DFT results

rhombohedral barium arsenate (Ba$_3$(AsO$_4$)$_2$) (space group R-3m, No. 166), temperature: 1300, phases: crystal; r²SCAN; AIMD crystal volume at 1300 K: 17.05 Å³/atom